Computed values

Task: estimate the r2SCAN result for Sr23Si8TeO40 in P2.
Answer: formation energy -3.13 eV per atom

Task: estimate the r2SCAN result for LiAl3 intermetallic in I4/mmm.
Answer: formation energy -0.07 eV per atom

Q: What does r2SCAN give for Al3BC3 in P-3c1?
A: The formation energy is -0.22 eV per atom.

Q: What does r2SCAN give for ordered Mg2.5Zn0.5NiSbTe2 in R3m?
A: The formation energy is -0.68 eV per atom.